First-principles data

r2SCAN gives NiCu4 [R-3m] a magnetisation μ$_{0M}$ of 0.075 T and a Fermi-level spin polarization of -18 %.
r2SCAN+rVV10 gives Tl$_2$AuSn$_3$S$_8$ [No. 160] a magnetisation μ$_{0M}$ of 0.022 T and a Fermi-level spin polarization of 22 %.